First-principles data

According to transition-state theory on r2SCAN+rVV10, tricarbonyl(cycloheptatriene)molybdenum adsorbed on a full inhibitor layer of acetylacetone (enol) (bound by Hacac + OH* → C5H7O2* + H2O; 3.6 per nm²), less one molecule per cell, on amorphous Al2O3 with 7.2 OH per nm² (1.11 nm² cell, gas at 10 Pa) (remark: not checked against measurements; one patch of a glass that a learned potential made; the slab has a lower form; with estimated vibrations) has a common logarithm of the fraction of sites occupied by the intact molecule at equilibrium at 250 °C, disregarding reactions of -7.9.

According to DFT-PBEsol, tetragonal P42/nmc Hf0.5Zr0.5O2 (Hf16Zr16O64 SQS supercell, one configuration, matched to the polar phase's (011) plane at -2% biaxial strain, own lowest-energy orientation) (remark: not checked against measurements) has a shortest pseudocubic lattice parameter of 5.040 Å, a length of the middle pseudocubic axis of 5.040 Å and a long-axis lattice parameter of the pseudocubic cell of 5.137 Å.

At the a collision-limit estimate on PBE0-D3(BJ) level, the gas-phase reaction LiF → Li + F (remark: not checked against measurements) shows an upper bound on log10(k∞/s⁻¹) at 200 °C of -44.8, an upper bound on log10(k∞/s⁻¹) at 300 °C of -34.3 and an upper bound on log10(k∞/s⁻¹) at 400 °C of -26.9.

According to transition-state theory on optB88-vdW//r2SCAN+rVV10, the reaction Hf(MeCp)2Me(OMe) → C14H19HfO* + H* (by C-H scission; Hf(MeCp)2Me(OMe) = methoxo(methyl)bis(methylcyclopentadienyl)hafnium) at a full inhibitor layer of 3-hexyne (bound by hexyne → C6H9* + ½ H2; 3.2 per nm²) on Ru (0001), bare (1.57 nm² supercell, gas pressure 10 Pa) (remark: not checked against measurements; a product has no bond to the surface, and might desorb; with estimated vibrations) has a log10 of the back-reaction rate constant in s⁻¹ at 250 °C of 4.3.

At the ωB97M-V/SMD//B3LYP-D4 level, the second intermediate in the aqueous cleavage of the Ge-O bond of Ge(OH)3-OSiH3 (a cluster model of SiGe's oxide) by HF (3 further explicit waters, etchant at 1 mol/L, associative path; at this point: adduct) shows a WBI(Ge–O_leaving) of 0.39, an intrinsic atomic orbital (IAO) charge on the Ge center of 1.78 e, an IAO atomic charge on the departing O atom of -0.85 e and a WBI(Ge–F, new bond) of 0.51.

According to r2SCAN on r2SCAN+rVV10 geometries, a Mo atom (in ClMoO2; bonded to 2 O and Cl, and to Ir of the surface) of the adsorbed product of the step MoO2Cl2 → MoO2Cl* + Cl* on bare (111)-oriented iridium surface (areal coverage of 0.98 per square nanometer) (remark: the product may have lower forms) has a ground-state q_Bader(Mo) of 2.00 e, a QTAIM charge of Mo in the presence of the core hole, including the hole's charge of 1.55 e and a gain in QTAIM electron population of the adsorbate due to the core hole (exaggerates the charge transfer) of 1.17.

At the HSE06-D3//r2SCAN+rVV10 level, MoO2Cl2 on amorphous InGaZnO4 with 6.9 OH/nm² (intact molecule, surface coverage 0.86 nm^-2) (remark: not checked against measurements; partly dissociated, with a bond stretched by over 18%; one small patch, and a learned potential made the glass; the surface is metastable, as it has a lower form; at best metastable, as a reacted form is lower in r2SCAN+rVV10; a bond of the surface opens) shows an electronic adsorption energy ΔE_ads, exothermic negative of -1.81 eV.

According to optB86b-vdW on r2SCAN geometries, Au on Al's site in RuAl (Pm-3m) (remark: not checked against measurements) has an Au impurity formation energy, referenced to bulk Au and bulk Al of 2.65 eV.

At the r2SCAN-D4//ωB97X-D3(BJ) level, gaseous BO2⁺ (triplet, cation of: boron dioxide) (remark: the singlet is spin-contaminated, so the true gap is probably about twice this) shows a S–T gap E_singlet − E_triplet (without ZPVE) of 0.33 eV.

At the ωB97X-D3(BJ) level, gaseous Hf(OEt) (name: ethoxohafnium) shows a Hirshfeld charge of the hafnium atom of 0.17 e, a Hirshfeld charge of the OEt ligand of -0.17 e, a Hirshfeld spin population ρ_spin(Hf) of 0.99 and a Hirshfeld (stockholder) spin population on the OCH₂CH₃ ligand of 0.00.

At the rev-vdW-DF2 on r2SCAN+rVV10 geometries level, one Ir atom on free-standing pristine monolayer WSe2 in the 1H phase, under 2% biaxial tension (remark: not checked against measurements; may not be converged) shows a ΔE‡ for passage through the sheet from the most stable site of 1.15 eV.

According to ωB97M-V//ωB97X-D3(BJ), loss of Cl⁺ from gas-phase AsCl2(NCO)⁺ leaving neutral AsCl(NCO) (remark: not checked against measurements) has a dissociation energy at 0 K of 5.93 eV.

According to ωB97M-V//ωB97X-D3(BJ), gaseous NMe2 (name: dimethylaminyl radical) has a N 2p AO contribution to the excess-electron MO (optimized anion) of 74 %, a H 1s AO contribution to the excess-electron MO (optimized anion) of 22 % and an excess-electron orbital RMS radius (optimised anion) of 1.6 Å.

At the LC-ωPBE-D3(BJ)/SMD//B3LYP-D4 with no outer waters and a literature proton hydration energy level, the aqueous half-reaction [Ni(H2O)6]³⁺ + e⁻ ⇌ [Ni(H2O)6]²⁺ (remark: the same calculation in ωB97M-V/SMD missed its lab check; the method's mean absolute error on like measurements is 0.44 V) shows a standard reduction potential vs. SHE of 3.73 V.

According to r2SCAN+rVV10//rev-vdW-DF2, an adlayer of MoCp on Mo(111) (1.55 nm² of surface per periodic cell) (remark: not checked against measurements) has a mean energy of formation per adsorbate from Mo(s), CH4(g) and H2(g) at 0.6 per nm² of 3.83 eV, a mean energy of formation per adsorbate from Mo(s), CH4(g) and H2(g) at 1.3 per nm² of 3.86 eV, a mean energy of formation per adsorbate from Mo(s), CH4(g) and H2(g) at 1.9 per nm² of 3.97 eV, a mean energy of formation per adsorbate from Mo(s), CH4(g) and H2(g) at 2.6 per nm² of 4.04 eV, a mean energy of formation per adsorbate from Mo(s), CH4(g) and H2(g) at 3.2 per nm² of 4.35 eV and a mean energy of formation per adsorbate from Mo(s), CH4(g) and H2(g) at 3.9 per nm² of 4.68 eV.

At the binary-encounter-Bethe (BEB) theory on Hartree-Fock orbitals with an ωB97M-V threshold level, gaseous PF2 (name: phosphorus difluoride) (remark: not checked against measurements) shows a ⟨σ_ion v⟩ for Maxwellian electrons at kT_e = 2 eV of 1.3e-16 m³/s, a ⟨σ_ion v⟩ for Maxwellian electrons at kT_e = 3 eV of 8.4e-16 m³/s, a ⟨σ_ion v⟩ for Maxwellian electrons at kT_e = 5 eV of 4.9e-15 m³/s and a ⟨σ_ion v⟩ for Maxwellian electrons at kT_e = 10 eV of 2.6e-14 m³/s.

According to scalar-relativistic ωB97M-V, the isolated neutral Ag–Au diatomic system (energies in the center-of-mass system, classical scattering by the repulsive branch of the lowest state identified) (remark: not checked against measurements) has a MTCS at 100 eV of 5.62 Å², a MTCS at 300 eV of 3.67 Å², a MTCS at 1000 eV of 2.11 Å² and a MTCS at 3000 eV of 1.19 Å².

According to DD-PBE0 on HSE06 geometries, the C_O–F_i pair in quartz (silicon dioxide) (P3221) (charge 0, spin 1/2, about C1 symmetry, nucleus: O with 2 Si at 1.61 to 1.62 Å, 3.47 Å from the atom with the most spin) has an isotropic part of the ¹⁷O hyperfine tensor of -1.91 MHz, a ¹⁷O dipolar hyperfine coupling T (A∥ = a_iso + 2T) of -0.55 MHz, a CQ(¹⁷O) of -5.53 MHz and a spin density integrated over the atom's Voronoi cell of 0.005 electrons.

At the DFT-HSE06 level, CeMg2Si2-type As2BaPd2 (cell and coordinates from the r²SCAN meta-GGA) shows a ρ₀λ product along a (constant mean free path approximation) of 19.5 ×10⁻¹⁶ Ω m², a product of bulk resistivity and electron mean free path for current along c, with constant mean free path of 34.2 ×10⁻¹⁶ Ω m² and a ρλ product (constant mean free path, from the direction-averaged conductivity) of 22.8 ×10⁻¹⁶ Ω m².

At the DFT-r2SCAN level, a freestanding nanowire (growth direction [100], diameter 0.83 nm) of titanium mononitride (Fm-3m) (24 atoms/cell, cell formula Ti12N12) shows an average bond length change upon relaxation from the ideal cut of -1.2 % and a maximum transverse internuclear separation d_max in the wire of 7.5 Å.

At the ωB97M-V//ωB97X-D3(BJ) level, the gas-phase ion-pair formation e⁻ + RuCp(allyl) → Ru(allyl)⁺ + Cp⁻ + e⁻ (remark: not checked against measurements) shows a thermochemical threshold Eth(0 K) of 9.05 eV.

According to HSE06 on r2SCAN geometries, a Zn atom (bonded to 3 O; 3.06 Å from the defect) at an O vacancy holding two H (charge 0; as two H on metals; the missing O was bonded to 2 In and 1 Zn; nearest metals In at 2.1 Å, In at 2.1 Å, Zn at 2.2 Å, In at 3.2 Å and Zn at 3.2 Å) in amorphous mixed oxide of indium, gallium and zinc in the atomic proportions 5:1:3 (remark: such values missed their lab check; a learned potential made the glass) has a ⁶⁷Zn NQCC (C_Q) of 57.5 MHz.

According to DFT-r2SCAN, a Ga atom (bonded to 4 O; 3.05 Å from the defect) at an O vacancy (charge 0; the missing O was bonded to 1 In and 3 Ga; nearest metals In at 1.5 Å, Ga at 1.6 Å, Ga at 2.7 Å, Ga at 2.7 Å and Ga at 3.1 Å) in amorphous InGaO_x (In/Ga = 1/1) (remark: such values missed their lab check; a learned potential made the glass; includes a lasting rearrangement of the glass; the sign means little, as η is near 1) has a C_Q(⁷¹Ga) of 14.3 MHz and a quadrupolar asymmetry of 0.99.

According to ωB97X-D3(BJ), the transition state of the gas-phase protolysis RhCp(CO)2 + HI → RhI(CO)2 + CpH (singlet path) has a length of the forming H–C bond of 1.34 Å and a Mayer bond index for the forming H-C bond of 0.47.